Relaxed structures from a DFT study of Al on Cd's site at the I2 stacking fault on (0001) in CdSe (P63mc)

They can include metastable forms, forms that only their symmetry keeps from distorting, and reference structures, such as a clean host or a free molecule. Many lattices were held, and may come from another functional. Learned potentials proposed many of the starting structures, and made any amorphous part.

A periodic cell with the fault and a point defect at one site (1 Al, 95 Cd and 96 Se atoms, charge +1), relaxed in r2SCAN:
192
Lattice="13.0401 -7.5287 0 0 15.0574 0 -2.1733 -1.2548 28.355" pbc="T T T"
Cd 10.908 -3.77 0.017
Cd 4.317 -0.039 0.016
Cd 13.036 0.018 0.004
Cd 2.123 3.762 0.017
Cd 6.498 3.754 0.004
Cd 10.841 3.804 0.017
Cd 8.715 7.489 0.017
Al 13.037 7.528 0.004
Cd 2.19 11.333 0.017
Cd 6.532 11.282 0.004
Se -0.002 -0.001 2.436
Se 8.691 0 2.648
Se 4.345 7.527 2.648
Se 6.52 -3.766 2.659
Se 10.871 -3.761 2.663
Se 4.345 -0.008 2.663
Se 2.165 3.767 2.663
Se 6.516 3.763 2.659
Se 10.858 3.766 2.663
Se -0.001 7.53 2.659
Se 8.691 7.52 2.663
Se 2.178 11.296 2.663
Cd 10.856 -6.27 3.507
Cd 2.18 1.259 3.507
Cd -0.002 12.536 3.507
Cd 4.356 -2.516 3.565
Cd 8.685 -2.504 3.551
Cd 10.863 1.245 3.551
Cd 6.526 1.257 3.551
Cd -0.002 5.031 3.566
Cd 4.351 5.024 3.551
Cd 8.681 5.012 3.565
Cd 2.174 8.774 3.551
Cd 6.51 8.785 3.55
Se 10.888 -6.286 6.159
Se 4.349 -2.511 6.213
Se 8.697 -2.511 6.204
Se 2.154 1.243 6.159
Se 6.518 1.253 6.204
Se 10.867 1.257 6.204
Se 0.001 5.021 6.213
Se 4.345 5.018 6.205
Se 8.693 5.018 6.213
Se 2.175 8.786 6.204
Se 6.523 8.782 6.204
Se 0.001 12.571 6.159
Cd 6.526 -3.767 7.099
Cd 10.868 -3.778 7.08
Cd 0.001 -0.001 7.115
Cd 4.336 0.006 7.081
Cd 8.694 0 7.099
Cd 2.173 3.751 7.081
Cd 6.517 3.762 7.099
Cd 10.879 3.77 7.08
Cd 0.001 7.534 7.1
Cd 4.348 7.528 7.099
Cd 8.706 7.535 7.08
Cd 2.164 11.3 7.081
Se 10.87 -3.769 9.74
Se 4.345 0.005 9.74
Se 2.178 3.759 9.74
Se 10.877 3.767 9.739
Se 8.702 7.535 9.739
Se 2.172 11.297 9.74
Se 6.524 -3.763 9.755
Se 0.005 0.002 9.76
Se 8.697 0.003 9.755
Se 6.525 3.766 9.755
Se 0.005 7.53 9.756
Se 4.352 7.529 9.755
Cd 10.868 -6.271 10.641
Cd 4.347 -2.505 10.626
Cd 8.701 -2.509 10.633
Cd 2.181 1.258 10.645
Cd 6.52 1.255 10.634
Cd 10.871 1.26 10.635
Cd 0.004 5.016 10.627
Cd 4.347 5.017 10.634
Cd 8.703 5.024 10.624
Cd 2.179 8.789 10.633
Cd 6.527 8.784 10.635
Cd 0.004 12.546 10.641
Se 10.871 -6.271 13.299
Se 4.352 -2.509 13.289
Se 8.7 -2.506 13.295
Se 2.177 1.257 13.303
Se 6.52 1.256 13.295
Se 10.871 1.259 13.297
Se 0.003 5.023 13.29
Se 4.347 5.019 13.295
Se 8.698 5.022 13.287
Se 2.18 8.787 13.295
Se 6.525 8.785 13.297
Se 0.004 12.551 13.299
Cd 8.697 -5.014 14.176
Cd 2.182 -1.256 14.177
Cd 6.524 -1.254 14.176
Cd 10.872 -1.251 14.181
Cd 0.003 2.517 14.177
Cd 4.352 2.513 14.186
Cd 8.694 2.513 14.171
Cd 2.176 6.277 14.176
Cd 6.523 6.273 14.171
Cd 10.868 6.275 14.177
Cd 0.006 10.04 14.176
Cd 4.352 10.041 14.18
Se 8.696 -5.013 16.842
Se 2.177 -1.257 16.842
Se 6.521 -1.253 16.843
Se 10.868 -1.254 16.848
Se -0.001 2.516 16.842
Se 8.69 2.511 16.838
Se 2.174 6.275 16.843
Se 6.519 6.272 16.838
Se 10.867 6.275 16.842
Se 0.005 10.039 16.842
Se 4.347 10.041 16.848
Se 4.349 2.512 16.853
Cd 6.523 -3.762 17.724
Cd 10.867 -3.764 17.732
Cd 0.005 0.004 17.708
Cd 4.347 0 17.724
Cd 8.693 0.003 17.722
Cd 2.173 3.767 17.724
Cd 6.524 3.768 17.732
Cd 10.867 3.76 17.708
Cd 0.002 7.532 17.725
Cd 4.349 7.528 17.721
Cd 8.689 7.533 17.707
Cd 2.173 11.294 17.732
Se 6.526 -3.764 20.397
Se 10.865 -3.768 20.406
Se 0.006 0.005 20.381
Se 4.342 -0.005 20.397
Se 8.689 0.008 20.395
Se 2.165 3.765 20.397
Se 6.523 3.768 20.406
Se 10.866 3.757 20.381
Se 0.002 7.536 20.397
Se 4.35 7.524 20.395
Se 8.685 7.534 20.381
Se 2.168 11.296 20.406
Cd 10.865 6.275 21.203
Cd 8.692 -5.025 21.278
Cd 2.166 -1.251 21.278
Cd 6.519 -1.254 21.267
Cd 10.865 -1.249 21.254
Cd -0.002 2.504 21.278
Cd 4.342 2.509 21.254
Cd 8.698 2.514 21.278
Cd 2.172 6.275 21.267
Cd 6.525 6.279 21.278
Cd -0.007 10.043 21.278
Cd 4.349 10.036 21.254
Se 6.516 -1.255 23.943
Se 10.863 -1.254 23.929
Se 4.342 2.509 23.928
Se 2.169 6.274 23.943
Se 10.864 6.274 23.887
Se 4.344 10.037 23.928
Se 8.686 -5.041 23.96
Se 2.152 -1.242 23.96
Se -0.001 2.488 23.96
Se 8.71 2.517 23.96
Se 6.533 6.288 23.96
Se -0.024 10.046 23.96
Cd 6.512 -3.766 24.811
Cd 10.862 -3.763 24.783
Cd -0.038 -0.02 24.814
Cd 4.344 0.004 24.809
Cd 8.692 -0.004 24.81
Cd 2.174 3.763 24.81
Cd 6.515 3.763 24.781
Cd 10.863 3.804 24.814
Cd -0.007 7.525 24.811
Cd 4.341 7.533 24.81
Cd 8.725 7.508 24.813
Cd 2.171 11.292 24.782
Se 6.551 -3.794 27.481
Se 10.862 -3.747 27.454
Se 4.301 -0.017 27.479
Se 8.696 0.043 27.48
Se 2.134 3.736 27.48
Se 6.5 3.754 27.453
Se 4.385 7.511 27.48
Se -0.011 7.572 27.481
Se 2.185 11.283 27.454
Se -0.192 -0.108 27.551
Se 10.862 3.98 27.552
Se 8.878 7.418 27.551
Cd 6.515 -1.256 28.341
Cd 2.169 6.273 28.341
